DFT results

## Ca4SO3 (Pm-3m)
revPBE+D3(BJ) results
cell volume per atom: 16.2 Å3/atom